compound	system	method	remark	nuclear quadrupole coupling constant C_Q of ¹⁷O [MHz]
amorphous InGaZnO4 of low density (4.75 g/cm³)	O atom (bonded to 1 In and 2 Ga; 3.31 Å from the defect) at an O vacancy (charge 0; the missing O was bonded to 2 In and 1 Ga; nearest metals In at 1.5 Å, Ga at 1.9 Å, Zn at 3.0 Å, In at 3.1 Å and Ga at 3.4 Å)	LAK on r2SCAN geometries	such values missed their lab check; a learned potential made the glass; includes a lasting rearrangement of the glass	4.71